crystal & symmetry & case & functional & density of states within about 0.4 eV of the Fermi level [states/eV per atom] & spin polarisation near the Fermi level [%] & largest spin moment on one atom [μB] \\
\hline
AuFe$_{8}$ & Immm, no. 71 & ferromagnetic & DFT-LDA & 0.959 & -10.34 & 2.481 \\